{"formula": "reaction MoH2Cp2* + H* → MoH2(Cp)* + CpH* on Si-terminated Mo3Si(110)", "xc": "r2SCAN+rVV10//rev-vdW-DF2", "remark": "this method puts whole depositions too far uphill", "reaction energy (each species adsorbed separately) [eV]": -1.67}
{"formula": "CF3C(O)CO* dissociation into CF3CO* and CO* on Rh(211)", "xc": "RPBE//rev-vdW-DF2", "remark": "not checked against measurements", "reaction energy (each species adsorbed separately) [eV]": -1.31}
{"formula": "the reaction CNH* → CN* + H* on Si-terminated TaSi2(10-12)", "xc": "r2SCAN+rVV10//rev-vdW-DF2", "remark": "not checked against measurements; the surface itself rearranges", "reaction energy (each species adsorbed separately) [eV]": 0.23}
{"formula": "the reaction SiCl3CH3* → SiCl2CH3* + Cl* on Si-terminated CoSi2(111)", "xc": "optB88-vdW//rev-vdW-DF2", "remark": "not checked against measurements", "reaction energy (each species adsorbed separately) [eV]": -0.50}
{"formula": "amorphous HfO2 with 6.7 OH/nm²", "case": "reaction O-H* + Hf(NMe2)4 → O-Hf(NMe2)3* + HNMe2 (Hf(NMe2)4 = tetrakis(dimethylamido)hafnium) at a full inhibitor layer of aniline (bound by aniline + OH* → C6H6N* + H2O; 4.2 per nm²), less one molecule per cell,, in-plane cell area 1.19 nm²", "xc": "HSE06-D3(BJ)//r2SCAN+rVV10", "remark": "not checked against measurements; a surface atom is drawn up, over an unknown barrier; one patch of a glass that a learned potential made", "reaction energy (from the separated reactants to the adsorbed products) [eV]": -0.66, "reaction energy (from the separated reactants to the separated products) [eV]": -0.18}
{"formula": "MoO2(ads) → MoO(ads) + O(ads) on tetragonal MoSi2(110) (Mo/Si termination)", "xc": "optB88-vdW//rev-vdW-DF2", "remark": "this method puts whole depositions too far uphill", "reaction energy (each species adsorbed separately) [eV]": 0.90}
{"formula": "CH2CHCH(CH2)O(ads) → CH2CHCHCH2(ads) + O(ads) on the Ir(111) surface", "xc": "r2SCAN+rVV10//rev-vdW-DF2", "remark": "not checked against measurements", "reaction energy (each species adsorbed separately) [eV]": -0.48}
{"formula": "Al(CH3)2I(ads) → Al(CH3)2(ads) + I(ads) on the Mo(111) surface", "xc": "r2SCAN+rVV10//rev-vdW-DF2", "remark": "this method puts whole depositions too far uphill", "reaction energy (each species adsorbed separately) [eV]": -0.56}
{"formula": "HCOOH(ads) → HCOO(ads) + H(ads) on the W(110) surface", "xc": "optB88-vdW//rev-vdW-DF2", "remark": "not checked against measurements", "reaction energy (each species adsorbed separately) [eV]": -1.06}
{"formula": "Nb(110) with its terrace covered by 7.3 F per nm²", "case": "etch step *NbOF2 + *F → NbOF3(g) (the Nb is an adatom, and takes F from the terrace), 1.23 nm² slab cell", "xc": "r2SCAN+rVV10", "remark": "not checked against measurements", "reaction energy (to the separated products) [eV]": 3.33, "reaction energy (to the adsorbed products, before desorption) [eV]": 0.15, "desorption energy of the gaseous product [eV]": 3.19, "reaction energy (to the adsorbed product in its lowest form found) [eV]": -0.20, "desorption energy of the gaseous product (from its lowest adsorbed form found) [eV]": 3.54}
{"formula": "SiFI2(ads) → SiI2(ads) + F(ads) on Si-terminated NbSi2(10-12)", "xc": "optB88-vdW//rev-vdW-DF2", "remark": "not checked against measurements; the surface itself rearranges", "reaction energy (each species adsorbed separately) [eV]": 0.17}
{"formula": "the reaction Al(N(CH3)2)F* → AlF* + N(CH3)2* on Al/Co-terminated CoAl(110)", "xc": "optB88-vdW//rev-vdW-DF2", "remark": "this method puts whole depositions too far uphill", "reaction energy (each species adsorbed separately) [eV]": 0.25}
{"formula": "cyclo[C(CHCH)CHCHCHCHCH]* + * → cyclo[C(CHCH)CCHCHCHCH]* + H* over Ru(10-15)", "xc": "r2SCAN+rVV10//rev-vdW-DF2", "remark": "not checked against measurements", "reaction energy (each species adsorbed separately) [eV]": -0.23}
{"formula": "bond-breaking step that turns adsorbed AlH(CH3)Cl into adsorbed AlH(CH3) plus chlorine adatom on Al/Rh-terminated RhAl(110)", "xc": "rev-vdW-DF2", "remark": "this method puts whole depositions too far uphill; a bond is so stretched that an adsorbate may be little more than its pieces", "reaction energy (each species adsorbed separately) [eV]": 0.04}
{"formula": "MoO2(NH)* decomposition to MoO(NH)* + O* over Mo/N-terminated β-Mo2N(001)", "xc": "RPBE//rev-vdW-DF2", "remark": "this method puts whole depositions too far uphill", "reaction energy (each species adsorbed separately) [eV]": 0.31}
{"formula": "reaction SiH2N(CH3)2* → N(CH3)2* + SiH2* on Si-terminated IrSi(011) (axes b < a < c)", "xc": "optB88-vdW//rev-vdW-DF2", "remark": "not checked against measurements", "reaction energy (each species adsorbed separately) [eV]": 0.37}
{"formula": "bare a-InGaZnO4", "case": "etch step *Zn + *OH + HF(g) → *Zn-F + H2O(g) (HF turning OH into H2O, with its F going to Zn; once the site has reacted with 1 HF), 1.16 nm² slab cell", "xc": "HSE06-D3(BJ)//r2SCAN+rVV10", "remark": "not checked against measurements; one patch of a glass that a learned potential made; other bonds change too", "reaction energy (from the separated reactants to the separated products) [eV]": 0.50, "reaction energy (from the separated reactants to the adsorbed products, before desorption) [eV]": -1.17, "desorption energy of the gaseous product [eV]": 1.67}
{"formula": "surface reaction Co(CO)(NO)_ads → Co(CO)_ads + NO_ads at the Co/Si-terminated (100) surface of CoSi", "xc": "optB88-vdW//rev-vdW-DF2", "remark": "this method puts whole depositions too far uphill", "reaction energy (each species adsorbed separately) [eV]": 0.62}
{"formula": "reaction Ti(N(CH3)2)(NH2)(Cp)* → Ti(N(CH3)2)Cp(NH)* + H* on N/Ti-terminated TiN(100)", "xc": "rev-vdW-DF2", "remark": "this method puts whole depositions too far uphill", "reaction energy (each species adsorbed separately) [eV]": 0.34}
{"formula": "bond-breaking step that turns adsorbed SiH2F2 into adsorbed SiHF2 plus hydrogen adatom on Ni/Si-terminated NiSi(111)", "xc": "RPBE//rev-vdW-DF2", "remark": "not checked against measurements", "reaction energy (each species adsorbed separately) [eV]": -1.10}
{"formula": "CH2C(O)CHC(CH2)O* dissociation into CH2C(CH)O* and CH2CO* on Ni(111)", "xc": "RPBE//rev-vdW-DF2", "remark": "not checked against measurements", "reaction energy (each species adsorbed separately) [eV]": 0.82}
{"formula": "amorphous TiO2 with 4.1 OH/nm²", "case": "reaction Ru(tmm)(CO)3 → Ru(tmm)(CO)2* + CO (Ru(tmm)(CO)3 = tricarbonyl(trimethylenemethane)ruthenium) at a full inhibitor layer of acetic acid (bound by AcOH + OH* → C2H3O2* + H2O; 4.1 per nm²), less one molecule per cell,, in-plane cell area 1.46 nm²", "xc": "HSE06-D3(BJ)//r2SCAN+rVV10", "remark": "not checked against measurements; one patch of a glass that a learned potential made", "reaction energy (from the separated reactants to the adsorbed products) [eV]": 0.41, "reaction energy (from the separated reactants to the separated products) [eV]": 0.73}
{"formula": "hydroxylated α-Al2O3(1-102), with 4.1 terminal OH and 4.1 bridging OH per nm²", "case": "etch step *Al + *OH + HBr(g) → *Al-Br + H2O(g) (HBr turning OH into H2O), 1.22 nm² cell", "xc": "RPBE//r2SCAN+rVV10", "remark": "not checked against measurements", "reaction energy (from the separated reactants to the separated products) [eV]": 0.07, "reaction energy (from the separated reactants to the separated products, at the best site found) [eV]": -0.28, "reaction energy (from the separated reactants to the adsorbed products, before desorption) [eV]": -0.81}
{"formula": "bare (0001) face of cobalt", "case": "reaction [C5H7O2]* + HfCl4 → Cl* + [C5H7O2]HfCl3* at a full inhibitor layer of acetylacetone (enol) (bound by Hacac → C5H7O2* + ½ H2; 2.7 per nm²), in-plane cell area 1.47 nm²", "xc": "rev-vdW-DF2//r2SCAN+rVV10", "remark": "not checked against measurements", "reaction energy (from the separated reactants to the adsorbed products) [eV]": -0.85}
{"formula": "hydrogen-covered GaN(0001)", "case": "reaction H(g) + H* → H2(g) (abstraction by a radical) at a surface Ga atom, three out of four top-layer atoms carry H, 1.05 nm² simulation cell", "xc": "HSE06-D3(BJ)//r2SCAN+rVV10", "remark": "not checked against measurements", "reaction energy (from the separated reactants to the separated products) [eV]": -0.95, "reaction energy (from the separated reactants to the adsorbed products, before desorption) [eV]": -1.21, "desorption energy of the gaseous product [eV]": 0.25}
{"formula": "a-SiN:H with 20 at.% H (Si44N62H26 model)", "case": "reaction Si-H + H2S → Si-SH + H2 of one molecule with one Si-H bond, lowest of all such bonds tested", "xc": "PBE0-D3(BJ) on r2SCAN+rVV10 geometries", "remark": "the same calculation in r2SCAN+rVV10 missed its lab check on reaction energies; the glass is a bond-switching model", "reaction energy (from the free gas and the empty glass, with the by-product removed to the gas, negative if favourable) [eV]": -0.98}
{"formula": "bare (111) face of copper", "case": "reaction RuO4 → RuO3* + O* at a full inhibitor layer of ethanethiol (bound by EtSH → C2H5S* + ½ H2; 6.1 per nm²), less one molecule per cell,, in-plane cell area 1.48 nm²", "xc": "optB88-vdW//r2SCAN+rVV10", "remark": "not checked against measurements", "reaction energy (from the separated reactants to the adsorbed products) [eV]": -1.70}
{"formula": "hydrogenated amorphous silicon, with 10% H (modelled as H12Si108)", "case": "reaction Si-Si + H2 → Si-H + H-Si of one molecule with one Si-Si bond, lowest found in a search over such bonds", "xc": "r2SCAN+rVV10", "remark": "this method missed its lab check on reaction energies; a learned potential made the glass; some cells of the glass have a lower form", "reaction energy (from the free gas and the empty glass, negative if favourable) [eV]": -1.30}
{"formula": "bond-breaking step that turns adsorbed CHCHCHC into adsorbed CHCHCC plus hydrogen adatom on Al/Ir-terminated IrAl(110)", "xc": "r2SCAN+rVV10//rev-vdW-DF2", "remark": "not checked against measurements", "reaction energy (each species adsorbed separately) [eV]": -0.15}
{"formula": "amorphous SiOCN containing 11 atomic percent hydrogen (modeled as Si40O40N18C10H14)", "case": "reaction Si-N + H2O → Si-OH + H-N of one molecule with one Si-N bond, a single 1.76 Å bond taken as typical, Si under attack has 2 Si–O and 2 Si–N bonds, leaving N bridges 3 Si with angles of 119° and 124° to the attacked bond", "xc": "r2SCAN+rVV10", "remark": "this method missed its lab check on reaction energies; the glass is a bond-switching model; includes a lasting rearrangement of the glass", "reaction energy (from the free gas and the empty glass, negative if favourable) [eV]": 0.31}
{"formula": "AlH2(N(CH3)2)(ads) → AlH(N(CH3)2)(ads) + H(ads) on Al3Sc(111) (Al/Sc-terminated)", "xc": "optB88-vdW//rev-vdW-DF2", "remark": "this method puts whole depositions too far uphill", "reaction energy (each species adsorbed separately) [eV]": -0.11}
{"formula": "breakdown of B2 already adsorbed on mixed aluminum/nickel-terminated NiAl(110) into 2 adsorbed boron atoms", "xc": "r2SCAN+rVV10//rev-vdW-DF2", "remark": "not checked against measurements; the surface itself rearranges", "reaction energy (each species adsorbed separately) [eV]": -0.11}